Simulation summary

Formula & Space group & Case & Functional & Remark & Result \\
\hline
Pt(111)/w-Al₀.₆₇Sc₀.₃₃N(0001)/Pt(111) capacitor in short circuit & - & 8 cation planes thick, ordered alloy with zigzag chains of the rarer cation, fcc Pt strained to fit the film, abrupt single-domain model, polarized from bottom to top, with one added N atom in the bottom electrode, one per 55 Å², neutral cell, planes counted from the interface that the polarization points away from & r²SCAN+rVV10 & not checked against measurements & DOS at the Fermi level in cation layer 1 0.019 per eV per cation; DOS at the Fermi level in cation layer 2 0.0028 per eV per cation; DOS at the Fermi level in cation layer 3 0.00033 per eV per cation; DOS at the Fermi level in cation layer 4 9.2e-05 per eV per cation; DOS at the Fermi level in cation layer 5 0.00033 per eV per cation; DOS at the Fermi level in cation layer 6 0.00082 per eV per cation \\
β-gallia & - & Rh_{Ga}, at the Ga site with 6 O neighbors (average distance 2.00 Å), spin moment 1 μB in the +1 charge state and 0 μB in the 0 charge state & DFT-HSE06 & such energies were too low in their lab check & E_em^vert (e⁻ capture, initial q = +1) 1.92 eV; Franck-Condon photoionization energy for electron release from charge 0 3.44 eV \\
CH₃N(CH₂)CH₂* → CH₂N(CH₂)CH₂* + H* on Al/Cu-terminated η2-CuAl(001) (axes b < c < a) & - & - & rev-vdW-DF2 & this method missed its lab check & energy barrier for the surface reaction from the adsorbed initial state 1.39 eV \\
non-crystalline In–Ga–Zn oxide with [In]:[Ga]:[Zn] = 1:3:2 & - & Ga atom (bonded to 5 O; 2.30 Å from the defect) at an O vacancy holding two H (charge 0; as two H on metals; the missing O was bonded to 1 Ga and 3 Zn; nearest metals Zn at 1.7 Å, Zn at 2.0 Å, Ga at 2.3 Å, Zn at 2.9 Å and Ga at 3.2 Å) & LAK on r²SCAN geometries & such values missed their lab check; a learned potential made the glass & ⁷¹Ga quadrupole coupling constant (C_Q) 30.7 MHz \\
Al₂O₃ on the Ga-terminated (001) face of GaAs & - & Ga dangling bond (backed by two As and one O) (charge 0; spin moment 1 μB; 0.5 Å into the GaAs from the interface; nearest its centre are Ga at 0.0 Å, O at 1.9 Å and As at 2.5 Å) in a stack & PBEsol on HSE06 geometries & atoms' shifts narrowly missed their lab check; one small model of the interface & defect-induced initial-state ΔE_B(Ga 2p) for one atom at a distance of 0.0 Å from the defect center -0.03 eV; defect-induced initial-state ΔE_B(O 1s) for one atom at a distance of 1.9 Å from the defect center -0.01 eV; mean defect-induced chemical shift of the arsenic 3d binding energy (initial state, 2 atoms at 2.5 Å from the defect centre) 0.04 eV; defect-induced initial-state ΔE_B(Al 2p) for one atom at a distance of 3.1 Å from the defect center 0.00 eV; initial-state O 1s BE shift due to the defect for the atom with the lower of 2 distinct values 3.5 Å from its center 0.01 eV; initial-state contribution to the defect-induced O 1s binding-energy shift ΔE_B of an individual atom 3.5 Å from the defect center (algebraically higher of 2 distinct shifts at that distance) 0.08 eV \\
SiO₂ (amorphous, surface OH: 4.1 nm⁻²) & - & band of the bend of OH bonded to Si (mixed with the motion of the slab's own bonds; Si-O stretch of OH bonded to Si; the 2nd highest in wavenumber of 3 such; one mode per cell) at the reacting site before the step O-H* + SiMe3(OEt) → O-SiMe2(OEt)* + CH4, simulation cell of 1.5 nm² & DFT-PBEsol & not checked against measurements; one small patch, and a learned potential made the glass; less sure, as it couples to atoms that were held & integrated IR absorption intensity per cell, polarised along the surface normal 55 km/mol \\
Ni₂Al₃ & #164 & vacancy-mediated Sn diffusion, initial Sn substitution on the Ni sublattice with an Ni vacancy, most stable pair places Sn on an Al site, chemical-potential bounds set by the pure elements or zero vacancy formation energy, no other compounds considered & PBEsol on r²SCAN geometries & the same calculation in r2SCAN missed its lab check; an upper bound; diffusion in real samples may be far faster & activation energy of diffusion with equilibrium vacancies, Ni-rich 3.46 eV; activation energy of diffusion with equilibrium vacancies, Al-rich 1.91 eV \\
otherwise H-saturated Ge(110) & - & reaction GeH3SiH3(g) → GeH3* + SiH3* (dissociative adsorption) at two bonded surface atoms (bare Ge and bare Ge), surface supercell of 1.36 nm² & RPBE//r²SCAN+rVV10 & r2SCAN+rVV10 missed its lab check on barriers; a lower path may exist & activation energy from the adsorbed state 0.73 eV; apparent activation energy (TS relative to the separated reactants) 0.95 eV; effective energy barrier (largest climb from any state to any later state on the path) 0.95 eV \\